Computed values

organosilicate glass (SiCOH) with one methyl group to each Si (modelled as Si22C22O33H66), reaction Si-CH3 + CH3OH → Si-OCH3 + CH4 of one molecule with one Si-CH3 bond, at one 1.85 Å bond picked for a low transition state, with the attacked Si bonded to 2 O and 2 C, and the leaving C to 3 H and 1 Si at angles of 111°, 111° and 112° to the bond | PBE0-D3(BJ) on r2SCAN+rVV10 geometries (remark: barely checked against measurements; the glass is a bond-switching model; probably about 0.2 eV too low, to judge by coupled cluster on molecules) | ETS (vs. free gas + empty glass): 1.55 eV | transition-state energy above the molecule's lowest state beside the bond: 1.86 eV
bixbyite In2O3 (space group Ia-3), C on O's site, charge +3, spin 1/2, about C1 symmetry, nucleus: In with 5 O at 2.04 to 2.33 Å, 3.8 Å from the atom with the most spin | PBEsol on HSE06 geometries (remark: this charge is never the stable one) | CQ(¹¹⁵In): 368 MHz | site spin magnetisation (Voronoi-cell integration): 0.029 electrons